First-principles data

Compound  Symmetry  Case  Method  Result
Ti3Ni3Ge2Si  P-62m, hexagonal  (10-10) face, slab thickness = 21.3 Å  GGA-PBEsol  density of states within about 0.2 eV of the Fermi energy 0.787 states/eV per atom
Zr2AgIn  P4/mmm, tetragonal  -  r2SCAN+rVV10  density of states within about 0.2 eV of the Fermi energy 0.754 states/eV per atom; average band velocity magnitude at E_F 4.012 10⁵ m/s
Mg4CuZn  I422  (100) surface, 13.1 Å film  r²SCAN  density of states within about 0.2 eV of the Fermi energy 0.403 states/eV per atom
YCu4  I4/mmm, tetragonal  -  GGA-PBEsol  density of states within about 0.2 eV of the Fermi energy 0.433 states/eV per atom
LaVOSe2  C2/m, monoclinic  (010) face, slab thickness = 3.9 Å  GGA-PBEsol  density of states within about 0.2 eV of the Fermi energy 0.318 states/eV per atom; spin polarisation in the vicinity of the Fermi level 99.97 %; max. atomic spin moment m_s 1.783 μB
YIrGe  Pnma, orthorhombic  (010) face, slab thickness = 6.4 Å  r²SCAN  density of states within about 0.2 eV of the Fermi energy 0.509 states/eV per atom
Ir2Cu3  R-3m, rhombohedral  -  r²SCAN  density of states within about 0.2 eV of the Fermi energy 0.619 states/eV per atom
YGeS  P4/nmm, tetragonal  (101) face, slab thickness = 13.7 Å  HSE  density of states within about 0.2 eV of the Fermi energy 0.123 states/eV per atom